First-principles data

At the SevenNet-0 (machine-learned potential) level, Ge2BiSbTe4Se in Cm (remark: doubtful: the cell and its end members may not have kept one structure) shows a mixing enthalpy with respect to Cm Ge2BiSbTe5 and Cm Ge2BiSbSe5 of -2.855 meV atom⁻¹.
According to r2SCAN meta-GGA, Ge2BiSbTeSe4 in Cm (remark: doubtful: it includes the strain energy of another functional's geometry) has a mixing enthalpy with respect to Cm Ge2BiSbTe5 and Cm Ge2BiSbSe5 of 10.26 meV atom⁻¹.